Calculated properties

Compound; Space group; Method; Result
TiPdAuAl; F-43m, cubic; r²SCAN; "minimum palladium–aluminum bond distance d_min 2.73 Å; minimum titanium–gold bond distance d_min 2.73 Å"
CaRh4P2; P42/mnm, tetragonal; r²SCAN; "minimum rhodium–phosphorus bond distance d_min 2.39 Å; minimum calcium–phosphorus bond distance d_min 2.86 Å"
Ti4VIn3; P4/mmm, tetragonal; r²SCAN; "minimum titanium–vanadium bond distance d_min 2.64 Å; minimum titanium–indium bond distance d_min 2.95 Å"
La3MgC; C2/m, monoclinic; r²SCAN; "minimum lanthanum–carbon bond distance d_min 2.47 Å; nearest-neighbour spacing d(Mg–Mg) 2.97 Å"
Fe2As3Se; Pm, monoclinic; r²SCAN; "minimum iron–arsenic bond distance d_min 2.33 Å; minimum iron–selenium bond distance d_min 2.36 Å"
Cs2RbCrO4; C2, monoclinic; r2SCAN+U; "minimum chromium–oxygen bond distance d_min 1.70 Å; minimum rubidium–oxygen bond distance d_min 2.64 Å; minimum cesium–oxygen bond distance d_min 2.91 Å"
CaPaTaS6; P-31c, trigonal; r2SCAN+rVV10; "minimum tantalum–sulfur bond distance d_min 2.44 Å; minimum protactinium–sulfur bond distance d_min 2.63 Å; minimum calcium–sulfur bond distance d_min 2.84 Å"
BaCoZn3; Pm-3m; r²SCAN; "minimum cobalt–zinc bond distance d_min 2.36 Å; minimum barium–zinc bond distance d_min 3.34 Å"
barium fluorosilicate; R-3m, rhombohedral; r²SCAN; "minimum silicon–fluorine bond distance d_min 1.69 Å; minimum barium–fluorine bond distance d_min 2.90 Å"
Ag(C8H6ON4S)(PF6); Cm, monoclinic; r2SCAN+rVV10; "minimum carbon–hydrogen bond distance d_min 1.08 Å; minimum carbon–nitrogen bond distance d_min 1.32 Å; minimum oxygen–sulfur bond distance d_min 1.50 Å; minimum phosphorus–fluorine bond distance d_min 1.61 Å; minimum silver–nitrogen bond distance d_min 2.34 Å"
LaZrGa; P4/nmm, tetragonal; r²SCAN; "minimum zirconium–gallium bond distance d_min 2.89 Å; minimum lanthanum–gallium bond distance d_min 3.28 Å"
Ni5Pt; P-62m, hexagonal; r²SCAN; "nearest-neighbour spacing d(Ni–Ni) 2.48 Å; minimum nickel–platinum bond distance d_min 2.52 Å"
Ti2Ag5; I4/mmm, tetragonal; r²SCAN; "nearest-neighbour spacing d(Ti–Ti) 2.79 Å; nearest-neighbour spacing d(Ag–Ag) 2.89 Å"
LiMnNpS4; C2/c, monoclinic; r²SCAN; "minimum manganese–sulfur bond distance d_min 2.41 Å; minimum lithium–sulfur bond distance d_min 2.44 Å; minimum neptunium–sulfur bond distance d_min 2.63 Å"
CeCu4Al8; I4/mmm, tetragonal; r²SCAN; "minimum copper–aluminum bond distance d_min 2.56 Å; nearest-neighbour spacing d(Cu–Cu) 2.56 Å; nearest-neighbour spacing d(Al–Al) 2.67 Å; minimum cerium–aluminum bond distance d_min 3.07 Å"
CuP4I; P21, monoclinic; r²SCAN; "minimum copper–phosphorus bond distance d_min 2.19 Å; nearest-neighbour spacing d(P–P) 2.19 Å; minimum copper–iodine bond distance d_min 2.56 Å"
Sr2Au4Ga3Sn; P-4m2, tetragonal; r²SCAN; "minimum gold–gallium bond distance d_min 2.55 Å; minimum gold–tin bond distance d_min 2.75 Å; minimum strontium–gold bond distance d_min 3.44 Å"
LaZn2Ga; Amm2, orthorhombic; r²SCAN; "nearest-neighbour spacing d(Zn–Zn) 2.49 Å; nearest-neighbour spacing d(Ga–Ga) 2.56 Å; minimum lanthanum–gallium bond distance d_min 3.09 Å; minimum lanthanum–zinc bond distance d_min 3.10 Å"
Nb3V2Rh; Cmmm, orthorhombic; r²SCAN; "minimum niobium–vanadium bond distance d_min 2.69 Å; minimum niobium–rhodium bond distance d_min 2.74 Å"
La2Au2Zn15; R-3m, rhombohedral; r²SCAN; "nearest-neighbour spacing d(Zn–Zn) 2.58 Å; minimum gold–zinc bond distance d_min 2.73 Å; minimum lanthanum–gold bond distance d_min 3.08 Å"
CaCu3Mn2Ru2O12; C2/m, monoclinic; r2SCAN+U; "minimum copper–oxygen bond distance d_min 1.93 Å; minimum ruthenium–oxygen bond distance d_min 1.94 Å; minimum manganese–oxygen bond distance d_min 1.95 Å; minimum calcium–oxygen bond distance d_min 2.55 Å"
MgTiCu4In2; P4/mmm, tetragonal; r²SCAN; "minimum copper–indium bond distance d_min 2.68 Å; minimum titanium–copper bond distance d_min 2.68 Å; minimum magnesium–copper bond distance d_min 2.74 Å"
ZrNiAl5; P4/mmm, tetragonal; r²SCAN; "minimum nickel–aluminum bond distance d_min 2.44 Å; nearest-neighbour spacing d(Al–Al) 2.62 Å; minimum zirconium–aluminum bond distance d_min 2.89 Å"
TaCr2B6; P6/mmm, hexagonal; r²SCAN; "nearest-neighbour spacing d(B–B) 1.70 Å; minimum chromium–boron bond distance d_min 2.35 Å; minimum tantalum–boron bond distance d_min 2.38 Å"